Computed values

indium gallium oxide (amorphous, 1 In per 1 Ga), O atom (bonded to 3 In and 1 Ga; 3.37 Å from the defect) at an O vacancy (charge 0; the missing O was bonded to 3 In; nearest metals In at 1.7 Å, In at 1.9 Å, In at 2.6 Å, Ga at 3.4 Å and Ga at 3.5 Å)
functional: DFT (r2SCAN)
remark: not checked against measurements; a learned potential made the glass; with the core hole its sign may differ
O 1s BE shift (initial state only) vs. mean O BE of the defect-free film: 0.40 eV
initial-state O 1s core-level shift (CLS) from the same atom's binding energy in the pristine structure: 0.08 eV

otherwise H-covered GaN(0001), reaction NH2* + H* → NH3(g) (recombinative desorption) at two neighbouring top atoms (Sc-NH2 and Ga-H), H on three top atoms in four, 1.05 nm² cell
functional: transition-state theory on HSE06-D3(BJ)//r2SCAN+rVV10
remark: r2SCAN+rVV10 missed its lab check on barriers; the products lie above the transition state; the surface rearranged as it relaxed
log10 k (k in s⁻¹) at 700 °C: 2.5
log10 k (k in s⁻¹) at 900 °C: 4.5
log10 k (k in s⁻¹) at 1100 °C: 5.9

Rh_5 on monolayer h-BN, most stable of the structures adsorbed flat
functional: r2SCAN+rVV10
minimum intra-cluster Rh-Rh bond length: 2.56 Å
min. distance to a surface nitrogen atom: 2.15 Å
total Bader charge of the cluster: 0.21 e
total Hirshfeld spin moment of the cluster: 6.6 μB
cluster–support adhesion energy, E_adh (gas-phase cluster fixed in the adsorbed geometry as reference, positive for binding): 2.37 eV

the gas-phase dissociation thd → (CH3)3CC(O)CHCO + tBu, parent molecule: the neutral radical of the 2,2,6,6-tetramethyl-3,5-heptanedionato ligand
functional: B2GP-PLYP-D3(BJ)//ωB97X-D3(BJ)
remark: not checked against measurements
bond dissociation energy at 0 K: 0.74 eV

aqueous SiF₃-OSi(NH₂)₃ + HF + H₃O⁺ reaction (Si–O cleavage, silicon oxynitride cluster model), explicit solvation by 3 extra waters, 1 molar etchant in preassociated form, associative channel
functional: ωB97M-V/SMD//B3LYP-D4
remark: this method missed its lab check; in ωB97M-V/SMD it lies below a neighboring minimum, so is no barrier from that side
G(TS3, H transfer) − G(isolated reactants) at 25 °C: -50.9 kJ/mol

the reaction POF3* → PF3* + O* on Rh(211)
functional: harmonic transition-state theory on rev-vdW-DF2
remark: this method missed its lab check on barriers
log10 of the rate constant of the forward reaction in s⁻¹ at 200 °C: 12.2
log10 of the rate constant of the forward reaction in s⁻¹ at 300 °C: 12.3
log10 of the rate constant of the forward reaction in s⁻¹ at 400 °C: 12.4
log10(k_rev/s⁻¹) at 300 °C, per site at unit coverages: 6.6
log10 of the reaction probability per incident gas molecule at 300 °C: 0.0

cubic diamond (C), V_{C}, net spin moment: 3 μB for charge -1, 2 μB for charge -2
functional: DFT (r2SCAN)
remark: such values missed their lab check
emission linewidth at 0 K for hole capture by the -2 charge state: 0.22 eV

hydroxylated α-cristobalite SiO₂(101) with 4.9 single silanols per nm², reaction Zn-O-H* + Hf(NMe2)4 → Zn-O-Hf(NMe2)3* + HNMe2 (next cycle's ligand exchange; following O-H* + ZnMe2 → O-ZnMe* + CH4 and then O-ZnMe* + H2O → O-Zn(OH)* + CH4; the grafted Zn is bonded to one O and one OH of the surface), surface cell area 1.63 nm²
functional: r2SCAN+rVV10
remark: not checked against measurements
E_ads before reaction (negative = bound): -2.07 eV
energy change on going from the separated reactants to the separated products: -1.51 eV
energy change from separated reactants to products still adsorbed on the surface: -2.82 eV
desorption energy E_des (gaseous product): 1.31 eV

bare (001) face of TiSi₂ in the C54 structure (Strukturbericht notation), MoO2Cl2 adsorbed on a full inhibitor layer of acetic acid (bound by AcOH → C2H3O2* + H*; 3.2 per nm²), less one molecule per cell,, in-plane cell area 1.57 nm², pressure of the gas 10 Pa
functional: transition-state theory on r2SCAN+rVV10
remark: not checked against measurements; the slab has a lower form; with estimated vibrations
log10 θ_eq of the intact molecule at 400 °C, neglecting reactions: 0.0

amorphous In-Zn oxide (In:Zn = 1:2), O atom (bonded to 3 In and 1 Zn; 2.97 Å from the defect) at an O vacancy holding one H (charge +1; as H on metal; the missing O was bonded to 4 In; nearest metals In at 1.9 Å, In at 2.2 Å, In at 2.5 Å, Zn at 2.9 Å and In at 2.9 Å)
functional: HSE06 on r2SCAN geometries
remark: such values missed their lab check; a learned potential made the glass
¹⁷O QCC (C_Q): 2.76 MHz

reactant complex of the gas-phase protolysis WH2Cp2 + HI → WH2CpI + CpH, calculated as a singlet
functional: ωB97X-D3(BJ)
entropy relative to the separated reactants at 298 K and 1 bar: -132.5 J/(mol K)
q_Hirshfeld (first reactant fragment): 0.11 e

Pt₅Ca in P6/mmm, No. 191
functional: PBEsol + Boltzmann transport
remark: the same calculation in r2SCAN missed its lab check
phonon-limited electrical resistivity along a at 295 K: 19.6 μΩ-cm
ρ_c(295 K), phonon-limited: 12.4 μΩ-cm
average electrical resistivity over crystal directions at 295 K, phonon scattering only: 16.4 μΩ-cm

otherwise hydrogen-covered silicon (001)-(2×1) surface with a germanium top layer, reaction Cl* + H* → HCl(g) (recombinative desorption) at neighbouring atoms of two dimers in one row (Ge-Cl and Ge-H), surface cell area 2.36 nm²
functional: r2SCAN+rVV10
remark: not checked against measurements
ΔE_rxn (separated products): 2.41 eV

SrAu2Ge2 in I4/mmm, r2SCAN structure
functional: r2SCAN + SOC
Sharvin conductance per unit area through the (001) plane: 0.594 ×10¹⁵ S/m²
Sharvin conductance per unit area through the (100) plane: 0.474 ×10¹⁵ S/m²
Sharvin conductance per unit area through the (110) plane: 0.457 ×10¹⁵ S/m²
Sharvin conductance per unit area through the (101) plane: 0.493 ×10¹⁵ S/m²
Sharvin conductance per unit area through the (111) plane: 0.474 ×10¹⁵ S/m²

wurtzite GaN co-doped with Zn (8.33% of cation sites) and Ge (8.33% of cation sites), unstressed single-domain crystal, disorder represented by a single Ga₄₀Zn₄Ge₄N₄₈ quasirandom cell
functional: hybrid DFT (HSE06)
remark: not checked against measurements
elastic stiffness C11: 356 GPa
elastic stiffness C12: 131 GPa
elastic stiffness C13: 96 GPa
elastic stiffness C33: 384 GPa
elastic stiffness C44: 97 GPa

diamond cubic Si, Ni_{Si}, charge +1, spin 1/2, about C3v symmetry, nucleus: Si with 4 Si at 2.35 to 2.36 Å, 5.87 Å from the atom with the most spin, mean of 3 alike
functional: hybrid DFT (HSE06)
remark: sensitive to the k-mesh; the isotropic part lacks core polarization
smallest-magnitude principal value of the ²⁹Si hyperfine tensor: -9.67 MHz
²⁹Si hyperfine parameter A_2 (principal values ordered by magnitude): -10.1 MHz
largest-magnitude principal value of the ²⁹Si hyperfine tensor: -22.3 MHz